Calculated properties

Task: estimate the r2SCAN result for NaAu3Si (R-3m, #166).
Answer: magnetic moment 0.00 μ_B/atom

Task: estimate the r2SCAN result for KAg3HfS4 (P-43m).
Answer: magnetic moment 0.00 μ_B/atom

Q: What does PBE give for LiCa2F5 (C2/c, #15)?
A: The magnetic moment is 0.00 μ_B/atom.

Task: estimate the r²SCAN+U+rVV10 result for MnTiI2Cl2 (P-3m1) (remark: the magnetic order is undecided).
Answer: magnetic moment 1.17 μ_B/atom

Task: estimate the r2SCAN result for TlAgHgTeSe (Pnma, #62).
Answer: magnetic moment 0.00 μ_B/atom

Task: estimate the r²SCAN+rVV10 result for LiLa2Rh2 (P4/mbm) (remark: the magnetic order is undecided).
Answer: magnetic moment 0.09 μ_B/atom

Q: What does r2SCAN give for 2H-AuAlO2?
A: The magnetic moment is 0.00 μ_B/atom.

Q: What does r2SCAN give for NaNi3BAs (P6/mmm, #191)?
A: The magnetic moment is 0.00 μ_B/atom.

Task: estimate the PBE result for AcTaO4 (I41/a).
Answer: magnetic moment 0.00 μ_B/atom

Q: What does r2SCAN give for Li2Be5H12 (P-4, #81)?
A: The magnetic moment is 0.00 μ_B/atom.

Task: estimate the r2SCAN result for MgCo6Si6 (P6/mmm).
Answer: magnetic moment 0.00 μ_B/atom

Task: estimate the r2SCAN result for YZnAl (P63/mmc, #194).
Answer: magnetic moment 0.00 μ_B/atom

Q: What does r²SCAN+U give for RbKMnF6 (F-43m) (remark: the magnetic order is undecided)?
A: The magnetic moment is 0.33 μ_B/atom.

Q: What does r2SCAN give for Cs2NaFe3O6 (C2, #5)?
A: The magnetic moment is 0.00 μ_B/atom.

Task: estimate the r2SCAN result for NaSi2O4(OH) (Cc, #9).
Answer: magnetic moment 0.00 μ_B/atom

Q: What does r2SCAN give for Cr7Se9Cl3 (Cm)?
A: The magnetic moment is 1.11 μ_B/atom.

Q: What does r²SCAN+U+rVV10 give for MnCl2 (Pnma, #62)?
A: The magnetic moment is 0.00 μ_B/atom.

Q: What does r2SCAN give for CoBe4N (C2/m, #12)?
A: The magnetic moment is 0.00 μ_B/atom.

Q: What does r²SCAN+rVV10 give for NaCu2InI6 (C2/m, #12)?
A: The magnetic moment is 0.00 μ_B/atom.

Q: What does r²SCAN+U give for SrSmFeO4 (Aem2, #39) (remark: 4f moments left out)?
A: The magnetic moment is 0.00 μ_B/atom.

Q: What does r2SCAN give for Rh2Cd2Tl (P4/mmm, #123)?
A: The magnetic moment is 0.00 μ_B/atom.

Task: estimate the r²SCAN+U result for Mn2HF3 (Cc, #9).
Answer: magnetic moment 0.00 μ_B/atom

Experimentally, Mn2FeO4 (spinel) has a saturation moment per atom of 0.221 μB.
Task: estimate the r2SCAN result for Mn2FeO4 (C2/c, #15).
Answer: magnetic moment 0.57 μ_B/atom

In experiments on Fe2TiAl (phase not stated), the saturation moment per atom is 0.0275 μB (4.2 K).
Q: What does r2SCAN give for Fe2TiAl (P4/mmm, #123)?
A: The magnetic moment is 0.00 μ_B/atom.

Task: estimate the r²SCAN+rVV10 result for LuOCl (R-3m, #166).
Answer: magnetic moment 0.00 μ_B/atom

Task: estimate the r2SCAN result for LaPtGe (I41md, #109).
Answer: magnetic moment 0.00 μ_B/atom

Task: estimate the PBE result for Ir3Ge7 (Im-3m, #229).
Answer: magnetic moment 0.00 μ_B/atom

Q: What does r2SCAN give for CaCuPt2O6 (Cmmm, #65)?
A: The magnetic moment is 0.00 μ_B/atom.

Task: estimate the HSE06+D3 result for CuHgSeI (Pna21, #33).
Answer: magnetic moment 0.00 μ_B/atom

Task: estimate the r2SCAN result for La2CuAs2 (P63/mmc, #194).
Answer: magnetic moment 0.00 μ_B/atom

Task: estimate the PBE result for GaF3 (R-3c).
Answer: magnetic moment 0.00 μ_B/atom

Task: estimate the PBE result for Mg2Nb4O7 (P4/mmm, #123).
Answer: magnetic moment 0.00 μ_B/atom